* AlNi (Pm3̄m, No. 221), Cr_Al: RPBE (remark: not checked against measurements) ΔEf relative to the most stable Cr site (Ni-rich limit set by E_f = 0 for a native defect) 0.00 eV, ΔEf relative to the most stable Cr site (Al-rich limit set by E_f = 0 for a native defect) 0.74 eV, E_f − E_f,min for Cr sites at mid-range chemical potentials 0.00 eV
* Al₃Sc (Pm3̄m, No. 221), Cr_Sc: GGA-PBEsol (remark: not checked against measurements) ΔEf relative to the most stable Cr site (Al-rich limit set by E_f = 0 for a native defect) 0.00 eV, ΔEf relative to the most stable Cr site (Sc-rich limit set by E_f = 0 for a native defect) 1.85 eV, E_f − E_f,min for Cr sites at mid-range chemical potentials 0.16 eV
* NiSi (Pnma, No. 62), Cr_Ni: RPBE (remark: not checked against measurements; it's magnetic in only some functionals) ΔEf relative to the most stable Cr site (Ni-rich limit set by E_f = 0 for a native defect) 0.46 eV, ΔEf relative to the most stable Cr site (Si-rich limit set by E_f = 0 for a native defect) 0.00 eV, E_f − E_f,min for Cr sites at mid-range chemical potentials 0.00 eV
* AlRu (Pm3̄m, No. 221), Cr_Al: GGA-PBEsol (remark: not checked against measurements; it's magnetic in only some functionals) ΔEf relative to the most stable Cr site (Ru-rich limit set by E_f = 0 for a native defect) 0.00 eV, ΔEf relative to the most stable Cr site (Al-rich limit set by E_f = 0 for a native defect) 0.24 eV, E_f − E_f,min for Cr sites at mid-range chemical potentials 0.00 eV
* MoSi₂ (I4/mmm, No. 139), Cr_Mo: r²SCAN (remark: not checked against measurements) ΔEf relative to the most stable Cr site (Mo-rich limit set by E_f = 0 for a native defect) 2.23 eV, ΔEf relative to the most stable Cr site (Si-rich limit set by E_f = 0 for a native defect) 0.00 eV, E_f − E_f,min for Cr sites at mid-range chemical potentials 0.00 eV